Cs2ZrSnTe4 (space group Pbcm) | r2SCAN meta-GGA | optical dielectric constant calculated with r2SCAN: 9.83